Simulation summary

When an O atom (bonded to N of the surface) of reacted O3 (split into OH (with H from the slab, on Si), O (on Si) and O (on N)) on β-Si3N4(0001) with 6.0 Si-H and 6.0 NH per nm² (adsorption density 0.67 nm⁻²) is calculated with r²SCAN ΔSCF on r²SCAN+rVV10 geometries (remark: its lab check passed, but had no case like this; other products may be lower; less sure, as electrons probably drifted into a level that the hole pulls down), the binding energy E_b of the oxygen 1s level with respect to the vacuum level of the surface without adsorbates (calibrated to one measured line) is 536.76 eV.
We ran r2SCAN meta-GGA on a pair made of Si incorporated on the As sublattice and O incorporated on the As sublattice in cubic GaAs (charge 0, Cs symmetry, local vibrational mode: the highest of 6) and found that its harmonic frequency is 415 cm⁻¹, its harmonic vibrational frequency (64-site supercell, single k-point) is 419 cm⁻¹ and its wavenumber ν̃ in the harmonic approximation (Si-30 replacing Si-28 on the defect's Si site) is 404 cm⁻¹.
When H/Mo3Si(110) (adatom, Si-terminated surface, preadsorbed Cl at 4.4 nm⁻²) (slab area 1.35 × 10⁻¹⁴ cm² per cell) is calculated with RPBE//rev-vdW-DF2 (remark: the same calculation in rev-vdW-DF2 missed its lab check on clean surfaces), the formation energy relative to H2(g) is -0.06 eV and the E_ads − E_ads(clean surface), positive if weaker is -0.13 eV.
We ran r²SCAN+rVV10 on MgCp2 adsorbed on hydroxylated β-Ga2O3(010), with 5.8 terminal OH and 5.8 bridging OH per nm² (coverage 0.73 × 10¹⁴ cm⁻², molecular state) (remark: not checked against measurements; partly dissociated, with a bond stretched by over 18%) and found that its electronic adsorption energy ΔE_ads, exothermic negative is -1.70 eV.
When the reaction CH3CH2I* → CH3CHI* + H* on Mo(110) precovered with 8.9 Cl per nm² (1.12 nm² cell) is calculated with harmonic transition-state theory on optB88-vdW//rev-vdW-DF2 (remark: the same calculation in rev-vdW-DF2 missed its lab check on clean surfaces' barriers; the layer rearranges into a higher form than its reference, and a lower one may exist), the log₁₀ of the forward rate constant k_f (s⁻¹) at 200 °C is -8.3, the log₁₀ of the forward rate constant k_f (s⁻¹) at 300 °C is -4.8, the log₁₀ of the forward rate constant k_f (s⁻¹) at 400 °C is -2.3, the log10 of the backward rate constant in site⁻¹ s⁻¹ at 300 °C and unit coverages is 9.2 and the log10(reaction probability per collision from the gas) at 300 °C, site blocking by the layer ignored is -17.6.
We ran r²SCAN+rVV10 on r²SCAN geometries on an extra Sn atom in silicon-rich hydrogenated amorphous silicon nitride (SiN:H) with 13% H (charge +4, Fermi level at mid-gap, mean over cells' lowest sites) (remark: not checked against measurements; the glass is a bond-switching model; charge or spin leaves the guest in some cells) and found that its insertion energy relative to bulk Sn is 6.93 eV and its solution energy relative to a free Sn atom is 3.55 eV.
When an O atom (neighbours Ga at 1.86 Å (which has 4 O), Ga at 1.87 Å (4 O), Zn at 1.98 Å (4 O); 2.4 Å from the defect) at an O vacancy (charge +2; the missing O was bonded to 2 Ga and 1 Zn; nearest metals Zn at 1.7 Å, Ga at 2.2 Å, Ga at 2.6 Å, Ga at 3.1 Å and Zn at 3.1 Å) in amorphous Ga-Zn oxide (Ga:Zn = 2:1) is calculated with r²SCAN with a full core hole (remark: such values missed their lab check; a learned potential made the glass; includes a lasting rearrangement of the glass), the O K-edge absorption onset shift relative to the same atom without the defect is 0.33 eV and the O K-edge XAS centroid shift vs. the same atom in the defect-free structure is -0.43 eV.
We ran r²SCAN+rVV10 on a 5-atom Pd cluster on TiN(111), with a full layer of O in the places of the next N (lowest heaped or upright form) (remark: an idealized termination) and found that its shortest Pd-Pd distance in the cluster is 2.51 Å, its nearest-neighbour distance to surface O is 2.14 Å, its overall charge state of the cluster from Bader charge analysis is 0.98 e, its Hirshfeld-partitioned net spin moment on the supported cluster is 2.8 μB and its E_adh (vs. isolated cluster at its as-adsorbed geometry, positive if bound) is 3.10 eV.
When an ordered monolayer of the carboxylic acid C11H5F17O2 (R-COOH → RCOO* + ½ H2, R = 1H,1H,2H,2H-perfluorodecyl) on bare Al(111) (2.42 molecules per nm², 1 per cell) is calculated with r²SCAN+rVV10 on rev-vdW-DF2 geometries (remark: not checked against measurements; a thicker slab binds a little more weakly), the grafting energy per molecule from the vapour onto the ungrafted surface (favourable when negative) is -2.51 eV.
We ran PBEsol on r²SCAN+rVV10 geometries on perovskite BaZrO3 with 2 Sn for Zr in 8 formula units (one quasi-random cell, stress-free, space group P4/mmm, pseudocubic axes a ≤ b ≤ c) (remark: not checked against measurements; its symmetry isn't settled) and found that its a-axis Born effective charge averaged over the Zr atoms is 5.97 e, its average Born effective charge of Zr along the b axis is 5.97 e, its mean Zr Born charge Z* parallel to the c axis is 6.10 e, its a-axis Born effective charge averaged over the O atoms is -2.80 e, its average Born effective charge of O along the b axis is -2.80 e and its mean O Born charge Z* parallel to the c axis is -2.82 e.
We ran r²SCAN+rVV10 on one Ne atom in Sc2O3 glass (lowest-energy interstitial site of one cell, centre 2.21 Å from the nearest pristine host atom, shortest contact with the host Ne···Sc 2.28 Å) (remark: not checked against measurements; a learned potential made the glass) and found that its solution energy E_sol (gas-phase reference, negative = bound) is 1.05 eV and its zero-point energy correction to the solution energy is 0.05 eV.
We ran PBEsol on rescaled r²SCAN geometries on a freestanding 0.7-nm-thick (110)-oriented thin film of cubic Nb (Im-3m) (slab of 3 atomic layers, ordered H adlayer (6.4 atoms/nm²) on the top surface, 300 K, transport along [001]) (remark: not checked against measurements) and found that its G_ball/W is 12.6 G₀/nm, its area-normalized ballistic conductance is 1.41 ×10¹⁵ S/m², its ballistic conductance per area normalized to the bulk value is 0.712, its electrical conductivity normalized to the bulk value for the same constant relaxation time is 0.643 and its G_bal/G_bal,clean along the same crystal direction is 0.771.
We ran HSE06 hybrid DFT on Ru incorporated on the Ga sublattice in hexagonal GaN (charge -1, spin 2, about Cs symmetry, nucleus: Ru with 4 N at 2.13 to 2.16 Å, part of the defect and with the most spin) (remark: not checked against measurements; the ground state is unsure) and found that its quadrupolar coupling constant of ruthenium-101 is 228 MHz and its EFG asymmetry parameter η is 0.02.
When the band of the wag of CH2 bonded to C and Zn (mixed with the rock of CH3 bonded to C; one mode per cell) at the reacting site after the step O-SiMe3* + ZnEt2 → O-ZnEt* + SiMe3Et (earlier: SiMe3(NMe2) binds at O-H and loses NMe2 as HNMe2) on hydroxylated α-Al2O3(0001) surface with 15.3 bridging OH groups per nm² (computational cell 1.4 nm² in area) is calculated with r²SCAN+rVV10 (remark: not checked against measurements; the product may have lower forms), the I_IR per cell (E ⊥ surface) is 0.0 km/mol.
When SiH3CH3* → SiH2CH3* + H* on NbSi2(10-12), Si-terminated, 3.9 N(CH3)2 nm⁻² precoverage (slab area 1.53 × 10⁻¹⁴ cm² per cell) is calculated with rev-vdW-DF2 (remark: this method missed its lab check on clean surfaces' barriers; an adsorbed state may be short-lived; the layer rearranges into a higher form than its reference, and a lower one may exist), the forward barrier E_a,fwd, referenced to the adsorbed reactant is 0.24 eV.
We ran RPBE on r²SCAN geometries on vacancy-mediated migration of Rh in hexagonal Ta2AlC (P63/mmc) (substitutional on the Al site, paired with V_Al) (remark: the same calculation in r2SCAN missed its lab check; diffusion in real samples may be far faster) and found that its activation energy of diffusion with equilibrium vacancies, referenced to bulk Al is 3.56 eV.